According to HSE06 on r2SCAN+rVV10 geometries, Gd-doped polar orthorhombic Hf₀.₅Zr₀.₅O₂ (Pca2₁) with Gd on 6.25% of cation sites and charge-compensating vacancies on 1.56% of O sites (+2% biaxial strain relative to the polar phase's (111) plane, lowest-energy orientation for this phase, one Hf₁₅Zr₁₅Gd₂O₆₃ SQS cell) (remark: not checked against measurements) has a relative energy with respect to the ferroelectric Pca2_1 film of 0.0 meV per formula unit.

According to HSE06 on r2SCAN+rVV10 geometries, polar orthorhombic (Pca21) ZrO2 with Gd on 6.25% of the cation sites and compensating vacancies on 1.56% of the O sites (clamped to the polar phase's (001) plane at -1% biaxial strain, in its own lowest orientation, one quasi-random Zr30Gd2O63 cell) (remark: not checked against measurements) has a relative energy with respect to the ferroelectric Pca2_1 film of 0.0 meV per formula unit.

According to HSE06 on r2SCAN+rVV10 geometries, HfO₂ with the antipolar Pbca structure (epitaxially strained to the (001) plane of the polar phase at 0% biaxial strain, in its own lowest-energy orientation) (remark: not checked against measurements) has a relative energy with respect to the ferroelectric Pca2_1 film of -11.0 meV per formula unit.

At the LDA level, Mg-doped polar orthorhombic ZrO₂ (Pca2₁) with Mg on 3.12% of cation sites and charge-compensating vacancies on 1.56% of O sites (+2% biaxial strain relative to the polar phase's (001) plane, lowest-energy orientation for this phase, one Zr₃₁MgO₆₃ SQS cell) (remark: not checked against measurements) shows a relative energy with respect to the ferroelectric Pca2_1 film of -12.5 meV per formula unit.

According to PBEsol, Al-doped polar orthorhombic HfO₂ (Pca2₁) with Al on 6.25% of cation sites and charge-compensating vacancies on 1.56% of O sites (0% biaxial strain relative to the polar phase's (001) plane, lowest-energy orientation for this phase, one Hf₃₀Al₂O₆₃ SQS cell) (remark: not checked against measurements) has a relative energy with respect to the ferroelectric Pca2_1 film of 0.0 meV per formula unit.

According to LDA, monoclinic (P21/c) Hf0.5Zr0.5O2 with Ca on 3.12% of the cation sites and compensating vacancies on 1.56% of the O sites (clamped to the polar phase's (001) plane at -1% biaxial strain, in its own lowest orientation, one quasi-random Zr16Hf15CaO63 cell) (remark: not checked against measurements) has a relative energy with respect to the ferroelectric Pca2_1 film of -26.2 meV per formula unit.

According to PBEsol, germanium-doped ZrO₂ in the polar Pca2_1 phase, Ge on 6.25% of cation sites (-1% biaxial strain relative to the polar phase's (001) plane, lowest-energy orientation for this phase, one Zr₃₀Ge₂O₆₄ SQS cell) (remark: not checked against measurements) has a relative energy with respect to the ferroelectric Pca2_1 film of 0.0 meV per formula unit.

At the HSE06 on r2SCAN+rVV10 geometries level, titanium-doped ZrO₂ in the polar Pca2_1 phase, Ti on 6.25% of cation sites (-2% biaxial strain relative to the polar phase's (111) plane, lowest-energy orientation for this phase, one Zr₃₀Ti₂O₆₄ SQS cell) (remark: not checked against measurements) shows a relative energy with respect to the ferroelectric Pca2_1 film of -0.4 meV per formula unit.

According to PBEsol, vacancy-compensated Mg-doped HfO₂ (monoclinic, P21/c) with 3.12% Mg on cation sites and 1.56% vacancies on O sites (0% biaxial strain relative to the polar phase's (001) plane, lowest-energy orientation for this phase, one Hf₃₁MgO₆₃ SQS cell) (remark: not checked against measurements) has a relative energy with respect to the ferroelectric Pca2_1 film of -53.3 meV per formula unit.

According to r2SCAN, polar orthorhombic (Pca21) ZrO₂ with Y on 6.25% of the cation sites and Ta on 6.25% of the cation sites (-2% biaxial strain relative to the polar phase's (001) plane, lowest-energy orientation for this phase, one Zr₂₈Y₂Ta₂O₆₄ SQS cell) (remark: not checked against measurements) has a relative energy with respect to the ferroelectric Pca2_1 film of -21.5 meV per formula unit.

According to LDA, P42/nmc-phase ZrO₂ whose cation sites are 3.12% Ca and whose O sites are 1.56% vacant, the vacancies compensating the dopant (+3% biaxial strain relative to the polar phase's (111) plane, lowest-energy orientation for this phase, one Zr₃₁CaO₆₃ SQS cell) (remark: the same calculation in r2SCAN+rVV10 missed its lab check; the tetragonal cell is distorted, and is tetragonal only on average) has a relative energy with respect to the ferroelectric Pca2_1 film of -8.1 meV per formula unit.

According to PBEsol, polar orthorhombic (Pca21) Hf0.5Zr0.5O2 with Ti on 6.25% of the cation sites (clamped to the polar phase's (001) plane at +3% biaxial strain, in its own lowest orientation, one quasi-random Hf15Zr15Ti2O64 cell) (remark: not checked against measurements) has a relative energy with respect to the ferroelectric Pca2_1 film of -19.6 meV per formula unit.

According to r2SCAN, the antipolar Pbca phase of ZrO₂ with Sr substituted on 3.12% of the cation sites and 1.56% of the O sites vacant for charge compensation (-1% biaxial strain relative to the polar phase's (001) plane, lowest-energy orientation for this phase, one Zr₃₁SrO₆₃ SQS cell) (remark: not checked against measurements) has a relative energy with respect to the ferroelectric Pca2_1 film of -15.5 meV per formula unit.

At the HSE06 on r2SCAN+rVV10 geometries level, monoclinic (P21/c) ZrO2 with Sc on 6.25% of the cation sites and compensating vacancies on 1.56% of the O sites (clamped to the polar phase's (001) plane at -1% biaxial strain, in its own lowest orientation, one quasi-random Zr30Sc2O63 cell) (remark: not checked against measurements) shows a relative energy with respect to the ferroelectric Pca2_1 film of -49.7 meV per formula unit.

According to r2SCAN, cerium-doped HfO₂, antipolar orthorhombic phase (Pbca), dopant concentration 6.25% of cation sites (0% biaxial strain relative to the polar phase's (111) plane, lowest-energy orientation for this phase, one Hf₃₀Ce₂O₆₄ SQS cell) (remark: not checked against measurements) has a relative energy with respect to the ferroelectric Pca2_1 film of -10.6 meV per formula unit.

At the PBEsol level, P42/nmc-phase ZrO₂ whose cation sites are 6.25% Y and whose O sites are 1.56% vacant, the vacancies compensating the dopant (-1% biaxial strain relative to the polar phase's (001) plane, lowest-energy orientation for this phase, one Zr₃₀Y₂O₆₃ SQS cell) (remark: the same calculation in r2SCAN+rVV10 missed its lab check) shows a relative energy with respect to the ferroelectric Pca2_1 film of -1.7 meV per formula unit.